DFT results

Compound & System & Method & Remark & Result \\
\hline
6-atom magnesium cluster supported on clean CoSi₂(111) with Si-Co-Si trilayer termination & most stable structure that is 3D or stands on the surface & r2SCAN+rVV10 & - & shortest Mg-Mg distance in the cluster 2.99 Å; closest contact with a surface Co atom 2.60 Å; μ_spin(cluster), Hirshfeld 0.0 μ_B; cluster/support interaction energy with the isolated cluster kept at its adsorbed geometry (positive for attraction) 11.37 eV \\
Mg_3/Si(100)-p(2×2), clean, asymmetric dimers & most stable structure that is 3D or stands on the surface & r2SCAN+rVV10 & the heaped form may be barely stable, or a saddle & shortest Mg-Mg distance in the cluster 3.08 Å; closest contact with a surface Si atom 2.62 Å; μ_spin(cluster), Hirshfeld 0.5 μ_B; cluster/support interaction energy with the isolated cluster kept at its adsorbed geometry (positive for attraction) 4.44 eV \\